cubic indium nitride (+3% biaxial strain in (111), no Poisson relaxation) was studied in GGA-PBE, where its energy relative to the unstrained cell equals 23.82 meV/atom and its mean in-plane stress, positive in tension equals 7.812 GPa.
indium bismuthide (Pmmn) (biaxial ε_∥ = -2%, (001) plane) was studied in RPBE+D3 (remark: doubtful: it includes the strain energy of another functional's geometry), where its energy relative to the unstrained cell equals 19.30 meV/atom.